Relaxed structures from a DFT study of the aqueous cleavage of the Hf-O bond of Hf(OH)3-OHf(OH)3 (a cluster model of HfO2) by oxalic acid; 3 further explicit waters

They can include metastable forms and fragments. Learned potentials proposed many of the starting structures.

An intermediate (2 C, 14 H, 2 Hf and 14 O atoms, singlet), relaxed in B3LYP-D4 in a continuum of water:
32
pbc="F F F"
O 0.118 -3.357 -2.23
Hf 0.444 -1.462 -1.776
O 1.56 -0.962 -3.367
O 2.325 -1.931 -0.589
O 0.776 0.495 -0.845
Hf -0.209 1.868 0.452
O -1.925 1.439 -0.955
O 1.36 1.766 1.732
O 0.115 3.619 -0.351
O -1.692 2.645 1.828
C -2.386 1.867 2.588
O -3.238 2.218 3.397
C -2.046 0.353 2.396
O -2.634 -0.518 3.023
O -1.107 0.164 1.527
O -1.378 -0.67 -2.303
O -0.358 -2.032 0.29
O 2.592 -0.665 1.705
H -0.127 -4.248 -1.959
H 1.988 -1.569 -3.985
H 3.162 -1.823 -1.067
H -2.191 2.163 -1.543
H 1.996 2.484 1.858
H -0.699 -1.277 0.847
H -1.027 -2.733 0.315
H 2.431 -1.452 0.294
H 1.731 0.667 -0.808
H -2.129 -1.247 -2.502
H 2.138 0.22 1.732
H -1.788 0.608 -1.537
H -0.003 4.541 -0.599
H 2.2 -1.173 2.431

An intermediate (2 C, 14 H, 2 Hf and 14 O atoms, singlet), relaxed in B3LYP-D4 in a continuum of water:
32
pbc="F F F"
O 0.017 -3.401 -2.182
Hf 0.419 -1.477 -1.785
O 1.521 -1.121 -3.41
O 2.333 -1.93 -0.645
O 0.751 0.485 -0.849
Hf -0.221 1.861 0.449
O -1.94 1.439 -0.961
O 1.35 1.75 1.727
O 0.11 3.612 -0.347
O -1.708 2.634 1.822
C -2.403 1.855 2.581
O -3.257 2.204 3.388
C -2.062 0.341 2.387
O -2.652 -0.531 3.011
O -1.12 0.154 1.522
O -1.367 -0.642 -2.353
O -0.337 -2.024 0.289
O 2.65 -0.646 1.635
H -0.429 -4.059 -1.634
H 2.335 -1.523 -3.739
H 3.161 -1.829 -1.139
H -2.22 2.171 -1.531
H 1.972 2.478 1.868
H -0.691 -1.275 0.847
H -0.962 -2.762 0.36
H 2.458 -1.447 0.233
H 1.707 0.658 -0.827
H -2.11 -1.196 -2.632
H 2.17 0.224 1.685
H -1.796 0.624 -1.561
H 0.005 4.536 -0.594
H 2.32 -1.162 2.386

An intermediate (2 C, 14 H, 2 Hf and 14 O atoms, singlet), relaxed in B3LYP-D4 in a continuum of water:
32
pbc="F F F"
O -1.358 0.143 3.284
Hf 0.151 0.738 2.102
O -0.716 2.467 1.425
O 1.365 1.484 3.516
O -0.564 -0.206 0.289
Hf -0.609 0.25 -1.804
O -2.769 -0.522 -1.554
O 1.312 0.881 -1.747
O -1.397 2.149 -1.004
O -0.143 -1.744 -2.213
C 0.387 -2.894 -1.96
O 0.444 -3.816 -2.772
C 0.983 -3.09 -0.537
O 0.233 -2.751 0.432
O 2.126 -3.567 -0.457
O -1.138 0.811 -3.606
O 1.99 1.023 0.77
O 1.121 -1.312 2.448
H -1.315 -0.521 3.985
H -0.421 3.347 1.699
H 2.297 1.732 3.471
H -3.144 -0.566 -0.659
H 1.772 1.382 -2.434
H -1.315 2.949 -1.546
H -0.446 -1.19 0.34
H -1.14 2.381 -0.036
H -3.468 -0.172 -2.13
H -1.645 1.158 -4.347
H 1.828 1.019 -0.225
H 2.591 1.757 0.968
H 2.086 -1.32 2.551
H 0.9 -1.999 1.753

An intermediate (2 C, 14 H, 2 Hf and 14 O atoms, singlet), relaxed in B3LYP-D4 in a continuum of water:
32
pbc="F F F"
O -2.443 1.592 -2.711
Hf -1.144 1.034 -1.334
O 2.13 -0.679 -0.756
O -2.28 -0.942 -1.311
O -0.321 0.207 0.472
Hf 1.636 0.063 1.351
O -2.755 1.694 0.187
O -0.157 2.792 -0.971
O 3.616 0.021 1.593
O 1.212 -1.932 1.811
C 0.656 -3.087 1.673
O 1.046 -4.11 2.235
C -0.583 -3.159 0.729
O -1.411 -2.197 0.816
O -0.672 -4.146 -0.019
O 0.346 0.209 -2.432
O 1.111 0.742 3.154
O 1.823 2.106 0.51
H -3.336 1.586 -3.07
H 3.035 -0.567 -1.084
H -3.241 -0.929 -1.44
H -2.714 1.328 1.086
H -0.606 3.603 -0.696
H 1.07 2.465 -0.083
H -0.778 -0.629 0.753
H 4.377 -0.069 1.006
H 0.313 -0.064 -3.359
H -2.083 -1.564 -0.549
H 1.674 0.983 3.902
H 1.502 -0.38 -1.488
H 2.666 2.35 0.099
H -3.69 1.681 -0.074

The products' complex (2 C, 14 H, 2 Hf and 14 O atoms, singlet), relaxed in B3LYP-D4 in a continuum of water:
32
pbc="F F F"
O -3.447 2.514 0.531
Hf -2.484 1.396 -0.832
O -4.047 0.533 -1.746
O -2.093 2.823 -2.189
O -1.041 0.082 -1.946
Hf 1.357 -1.658 0.633
O -0.255 -1.148 1.796
O 0.203 -1.978 -1
O 1.809 -3.506 1.187
O 3.248 -1.439 -0.443
C 3.626 -0.305 -0.919
O 4.659 -0.087 -1.546
C 2.615 0.853 -0.632
O 2.813 1.989 -1.04
O 1.592 0.46 0.057
O -2.38 -0.34 0.591
O -0.591 1.947 0.312
O 2.646 -0.916 2.407
H -3.711 2.238 1.419
H -4.965 0.504 -1.445
H -1.325 3.41 -2.207
H -0.159 -0.733 2.665
H 0.026 -2.824 -1.434
H 0.25 1.418 0.226
H -0.676 2.196 1.245
H 2.643 0.037 2.598
H -0.45 0.493 -2.596
H -2.889 -1.132 0.363
H 2.543 -1.364 3.263
H -1.537 -0.651 1.078
H 2.591 -4.071 1.192
H -0.57 -0.742 -1.586

The products' complex (2 C, 14 H, 2 Hf and 14 O atoms, singlet), relaxed in B3LYP-D4 in a continuum of water:
32
pbc="F F F"
O -0.122 2.806 3.241
Hf -1.223 1.331 2.435
O -2.924 2.375 2.197
O -0.88 1.873 0.269
O -1.923 -0.571 1.456
Hf 0.585 -1.574 -1.385
O 1.187 -1.67 0.551
O -0.171 -1.059 -3.521
O -1.4 -1.364 -0.95
O 2.463 -1.078 -2.372
C 2.902 0.133 -2.423
O 3.949 0.502 -2.944
C 1.954 1.165 -1.728
O 2.239 2.354 -1.671
O 0.888 0.612 -1.247
O 0.792 -3.492 -1.867
O 0.769 0.349 2.101
O -1.707 0.389 4.141
H -2.008 -1.37 1.997
H -3.134 2.99 1.482
H -1.641 2.088 -0.292
H 1.416 -2.489 1.013
H 0.46 -1.154 -4.253
H 0.934 -0.457 1.502
H 1.568 0.896 2.079
H 0.804 2.757 3.516
H -0.199 1.428 -0.312
H 1.46 -3.988 -2.357
H -2.244 -0.41 4.236
H -1.003 -1.459 -3.825
H -2.068 -1.044 -1.573
H -1.722 -0.868 0.505

The reactants' complex (2 C, 14 H, 2 Hf and 14 O atoms, singlet), relaxed in B3LYP-D4 in a continuum of water:
32
pbc="F F F"
O 1.552 0.157 3.849
Hf 1.24 -0.193 1.911
O -1.304 2.681 -2.585
O 2.554 -1.179 0.781
O -0.321 0.547 0.964
Hf -0.827 1.712 -0.55
O -2.313 0.192 -1.218
O -2.246 2.888 0.231
O 0.789 2.935 -0.321
O 0.172 -4.092 0.833
C -0.162 -4.041 -0.393
O -0.204 -5.011 -1.176
C -0.543 -2.655 -0.948
O -1.679 -2.208 -0.624
O 0.305 -2.08 -1.678
O 0.246 -2.087 2.362
O 2.269 1.747 1.444
O 0.407 0.484 -1.999
H 1.114 0.808 4.415
H -2.138 3.163 -2.711
H 3.378 -1.59 1.077
H -2.658 0.234 -2.123
H -3.207 2.788 0.216
H -1.121 2.215 -3.417
H 0.326 -0.524 -1.899
H 1.158 3.564 -0.957
H -0.554 -2.099 2.909
H 0.196 -2.89 1.7
H 2.5 2.327 2.186
H 1.775 2.31 0.754
H 1.356 0.687 -2.003
H -2.059 -0.788 -1.029

The reactants' complex (2 C, 14 H, 2 Hf and 14 O atoms, singlet), relaxed in B3LYP-D4 in a continuum of water:
32
pbc="F F F"
O 2.177 -1.636 0.93
Hf 1.336 -0.1 1.878
O -1.136 2.443 -2.833
O 2.179 0.34 3.634
O -0.138 0.924 1.036
Hf -0.604 1.776 -0.684
O -2.336 0.404 -0.952
O -1.717 3.322 -0.088
O 1.239 2.653 -0.894
O -0.499 -3.799 1.774
C -0.779 -3.93 0.54
O -0.951 -5.01 -0.059
C -0.92 -2.629 -0.273
O -2.022 -2.025 -0.194
O 0.084 -2.267 -0.949
O 2.658 1.372 0.84
O -0.089 -1.513 2.772
O 0.293 0.117 -1.945
H 1.681 -2.041 0.19
H -1.94 2.968 -2.982
H 2.067 1.142 4.164
H -2.816 0.424 -1.795
H -2.096 4.076 -0.557
H -1.08 1.81 -3.567
H 0.167 -0.823 -1.579
H 1.621 2.946 -1.732
H 2.219 1.911 0.093
H 3.557 1.136 0.566
H -0.275 -2.444 2.348
H -0.924 -1.184 3.141
H 1.241 0.217 -2.122
H -2.198 -0.58 -0.703

An intermediate (2 C, 14 H, 2 Hf and 14 O atoms, singlet), relaxed in B3LYP-D4 in a continuum of water:
32
pbc="F F F"
O -1.872 1.53 1.206
Hf 0.165 1.462 1.41
O 2.381 1.434 1.014
O 0.398 1.848 3.358
O 0.214 -0.494 1.381
Hf -0.464 -1.962 0.217
O -2.489 -0.933 0.528
O -0.936 -3.413 1.52
O 1.396 -2.571 -0.37
O -1.568 -3.011 -1.383
C -1.747 -2.486 -2.543
O -2.334 -3.001 -3.492
C -1.131 -1.054 -2.681
O -1.242 -0.414 -3.721
O -0.528 -0.664 -1.61
O 3.121 -0.517 -0.561
O 0.182 1.745 -0.851
O 0.431 3.744 1.122
H -3.139 -0.988 -0.19
H 2.822 2.248 0.725
H 0.464 2.7 3.81
H -2.375 0.046 0.751
H -1.478 -4.201 1.39
H 1.02 2.021 -1.255
H 1.544 -3.283 -1.008
H 0.235 4.351 1.855
H 4.003 -0.861 -0.355
H -2.357 2.267 0.809
H -0.076 0.883 -1.293
H 2.702 0.687 0.41
H 2.507 -1.303 -0.498
H 0.15 4.191 0.307
